First-principles data

With r2SCAN+rVV10, we obtain for the etch step (*O)2Si(OH)2 + H2O(g) → (*O)Si(OH)3 + *OH (H2O breaking the Si-O back bond, with a neighbouring group of the surface as the proton's relay; once the site has reacted with 1 H2O) on amorphous SiO$_2$ with a surface OH density of 4.1 nm⁻² (at the Si that starts bonded to O at 1.61, O at 1.63, O at 1.63 and O at 1.63 Å, whose 1.63 Å bond breaks, 1.45 nm² cell) (remark: one patch of a glass that a learned potential made; one site of one small amorphous model; the surface is metastable, as it has a lower form) a lower bound on the transition state's imaginary frequency of 734 cm-1.